Computed values

[HISS] V_Ga near the SiO₂/GaN(11̄00) interface, distance into GaN from interface 2: 0.6 Å, first coordination shell of 3 N and 1 O (remark: one site in one model; includes a wider rearrangement of the stack; the carrier is trapped on other atoms nearby; not converged with the cell's size; the same calculation in HSE06 missed its lab check): E_t − E_v (+3/+1), GaN = 1.21 eV, E_t − E_v (+1/0), GaN = 2.54 eV